Ti contact to InP(110) by DFT-r2SCAN -> interfacial energy per unit area (γ$_{int}$) -1.48 J/m2
TiAl on ZnS(001) by DFT-r2SCAN -> interfacial energy per unit area (γ$_{int}$) -0.0491 J/m2
Na on Ge(001) by DFT-r2SCAN -> interfacial energy per unit area (γ$_{int}$) -0.0963 J/m2
Ta contact to Si(111) by DFT-r2SCAN -> interfacial energy per unit area (γ$_{int}$) 0.194 J/m2
K contact to BeTe(110) by DFT-r2SCAN -> interfacial energy per unit area (γ$_{int}$) -1.78 J/m2
Sc contact to ZnSe(110) by DFT-r2SCAN -> interfacial energy per unit area (γ$_{int}$) -3.01 J/m2
PtSi on GaP(001) by DFT-r2SCAN -> interfacial energy per unit area (γ$_{int}$) 0.812 J/m2
In on Si(001) by DFT-r2SCAN -> interfacial energy per unit area (γ$_{int}$) 0.665 J/m2
Ba contact to AlSb(001) by DFT-r2SCAN -> interfacial energy per unit area (γ$_{int}$) -2.53 J/m2
TaC contact to BeTe(110) by DFT-r2SCAN -> interfacial energy per unit area (γ$_{int}$) 1.50 J/m2
IrGe contact to Si(111) by DFT-r2SCAN -> interfacial energy per unit area (γ$_{int}$) -0.135 J/m2
C$_{49}$-TiSi$_{2}$ contact to InAs(100) by DFT-r2SCAN -> interfacial energy per unit area (γ$_{int}$) 0.372 J/m2
WSi$_{2}$ contact to InAlAs$_{2}$(110) by DFT-r2SCAN -> interfacial energy per unit area (γ$_{int}$) 1.85 J/m2
CoSi2 on BP(110) by DFT-r2SCAN -> interfacial energy per unit area (γ$_{int}$) 1.77 J/m2
Nb contact to BeTe(110) by DFT-r2SCAN -> interfacial energy per unit area (γ$_{int}$) 0.349 J/m2
Cu contact to ZnS(001) by DFT-r2SCAN -> interfacial energy per unit area (γ$_{int}$) 1.05 J/m2
Mo on CdSe(10-10) by DFT-r2SCAN -> interfacial energy per unit area (γ$_{int}$) 1.18 J/m2
Sr contact to InGaAs$_{2}$(001) by DFT-r2SCAN -> interfacial energy per unit area (γ$_{int}$) -3.13 J/m2
Eu contact to BeTe(110) by DFT-r2SCAN -> interfacial energy per unit area (γ$_{int}$) -3.26 J/m2
Cu contact to BP(110) by DFT-r2SCAN -> interfacial energy per unit area (γ$_{int}$) 1.85 J/m2
CoSi$_{2}$ contact to InGaAs$_{2}$(110) by DFT-r2SCAN -> interfacial energy per unit area (γ$_{int}$) 1.49 J/m2
TiSi on Si(110) by DFT-r2SCAN -> interfacial energy per unit area (γ$_{int}$) 1.39 J/m2
Ni$_{2}$Si contact to InAlP$_{2}$(110) by DFT-r2SCAN -> interfacial energy per unit area (γ$_{int}$) 1.34 J/m2